Computed values

With PBE0-D3(BJ)//ωB97X-D3(BJ), we obtain for gaseous Hf(NMe2)2(OMe) (name: bis(dimethylamido)(methoxo)hafnium) (remark: not checked against measurements) a vertical ionization energy of 5.72 eV, an adiabatic ionization energy of 5.47 eV, a vertical electron affinity of 0.08 eV, an adiabatic electron affinity of 0.13 eV and an anion vertical detachment energy of 0.28 eV.
Calculations on gaseous Mg(CF3)2 (name: bis(trifluoromethyl)magnesium) with B2GP-PLYP-D3(BJ)//ωB97X-D3(BJ) (remark: not checked against measurements) yield a vertical ionization energy of 10.63 eV, an adiabatic ionization energy (the cation is rearranged) of 9.32 eV, a vertical electron affinity of 0.37 eV, an adiabatic electron affinity of 1.40 eV and an anion vertical detachment energy of 2.15 eV.
With r²SCAN-D4//ωB97X-D3(BJ), we obtain for gaseous TiMeCl3 (name: trichloro(methyl)titanium) (remark: not checked against measurements) a vertical ionization energy of 10.49 eV, an adiabatic ionization energy of 9.64 eV, a vertical electron affinity of 1.39 eV, an adiabatic electron affinity of 1.91 eV and an anion vertical detachment energy of 2.27 eV.
With PBE0-D3(BJ)//ωB97X-D3(BJ), we obtain for gaseous GaH(OiPr) (name: hydrido(isopropoxo)gallium) (remark: not checked against measurements) a vertical ionization energy of 7.79 eV, an adiabatic ionization energy of 6.81 eV, a vertical electron affinity of 0.89 eV, an adiabatic electron affinity of 1.49 eV and an anion vertical detachment energy of 1.88 eV.
With CCSD(T)//ωB97X-D3(BJ), we obtain for gaseous SeBr (name: selenium monobromide) (remark: not checked against measurements) a vertical ionization energy of 9.15 eV, an adiabatic ionization energy of 9.12 eV, a vertical electron affinity of 2.33 eV, an adiabatic electron affinity of 2.46 eV and an anion vertical detachment energy of 2.51 eV.
With B2GP-PLYP-D3(BJ)//ωB97X-D3(BJ), we obtain for gaseous Zr(OMe)2 (name: dimethoxozirconium) (remark: not checked against measurements; a ground state's spin is unsure) a vertical ionization energy of 5.90 eV, an adiabatic ionization energy of 5.66 eV and an adiabatic electron affinity of 0.65 eV.
Calculations on gaseous Ru(acac)2(CO)2 (name: bis(acetylacetonato)dicarbonylruthenium) with B2GP-PLYP-D3(BJ)//ωB97X-D3(BJ) (remark: not checked against measurements) yield a vertical ionization energy of 7.64 eV, an adiabatic ionization energy of 7.53 eV, an adiabatic electron affinity of 0.97 eV and an anion vertical detachment energy of 2.70 eV.
With B2GP-PLYP-D3(BJ)//ωB97X-D3(BJ), we obtain for gaseous GeH2(AsH3) (name: (arsine)dihydridogermanium) (remark: not checked against measurements) a vertical ionization energy of 8.25 eV, an adiabatic ionization energy of 7.54 eV, an adiabatic electron affinity (the anion is rearranged) of 0.59 eV and an anion vertical detachment energy (the anion is rearranged) of 1.97 eV.
With B2GP-PLYP-D3(BJ)//ωB97X-D3(BJ), we obtain for gaseous AsH2(SiMe3) (name: (trimethylsilyl)arsine) (remark: not checked against measurements) a vertical ionization energy of 8.89 eV and an adiabatic ionization energy of 8.09 eV.
Calculations on gaseous InCl3(NCMe) (name: (acetonitrile)trichloroindium) with ωB97M-V//ωB97X-D3(BJ) (remark: not checked against measurements) yield a vertical ionization energy of 10.85 eV, an adiabatic ionization energy of 9.83 eV, an adiabatic electron affinity (the anion is in loosely held pieces) of 1.99 eV and an anion vertical detachment energy (the anion is in loosely held pieces) of 3.98 eV.
Calculations on gaseous Te(vinyl) (name: vinyltellurium) with CCSD(T)//ωB97X-D3(BJ) (remark: not checked against measurements) yield a vertical ionization energy of 8.28 eV, an adiabatic ionization energy of 8.27 eV, a vertical electron affinity of 1.88 eV, an adiabatic electron affinity of 1.95 eV and an anion vertical detachment energy of 1.94 eV.
With PBE0-D3(BJ)//ωB97X-D3(BJ), we obtain for gaseous RuF5 (name: ruthenium pentafluoride) (remark: not checked against measurements) a vertical ionization energy of 12.85 eV, an adiabatic ionization energy of 12.14 eV and a vertical electron affinity of 3.90 eV.
With ωB97M-V//ωB97X-D3(BJ), we obtain for gaseous NiCl(OH) (name: chloro(hydroxo)nickel) (remark: not checked against measurements) a vertical ionization energy of 10.99 eV, an adiabatic ionization energy of 10.92 eV, a vertical electron affinity of 2.02 eV, an adiabatic electron affinity of 2.25 eV and an anion vertical detachment energy of 2.44 eV.
Calculations on gaseous B(OEt)2 (name: diethoxoboron) with r²SCAN-D4//ωB97X-D3(BJ) (remark: not checked against measurements) yield a vertical ionization energy of 7.90 eV, an adiabatic ionization energy of 5.84 eV, a vertical electron affinity of -0.18 eV, an adiabatic electron affinity of 0.30 eV and an anion vertical detachment energy of 0.64 eV.
Calculations on gaseous CuO (name: copper monoxide) with B2GP-PLYP-D3(BJ)//ωB97X-D3(BJ) (remark: not checked against measurements) yield a vertical ionization energy of 9.37 eV, an adiabatic electron affinity of 1.99 eV and an anion vertical detachment energy of 2.00 eV.
With ωB97M-V//ωB97X-D3(BJ), we obtain for gaseous Rh(CO)(PMe3) (name: carbonyl(trimethylphosphine)rhodium) (remark: not checked against measurements) a vertical ionization energy of 6.73 eV, an adiabatic ionization energy of 6.17 eV, a vertical electron affinity of 0.42 eV, an adiabatic electron affinity of 0.78 eV and an anion vertical detachment energy of 1.41 eV.